Task: estimate the DFT-r2SCAN result for diffusion of the interstitial O along the Σ3 (112)[1-10] symmetric tilt grain boundary in fluorite CoSi2 (remark: not checked against measurements).
Answer: ΔE_seg (reference: same defect in bulk CoSi2, negative = segregation favored) -1.28 eV

Q: What does DFT-PBEsol give for diffusion of the pair of substitutional S and a vacancy on Si sites along the coincidence interface of Si-terminated CoSi2(111) with Ta-terminated WC-type TaN(0001) (matched at 7:12 surface cells, rotated by 10.9°, TaN strained by -2.2% and -2.2%) (remark: the same calculation in r2SCAN missed its lab check; an idealized interface)?
A: The ΔE_seg (reference: same defect in bulk CoSi2, negative = segregation favored) is -1.93 eV.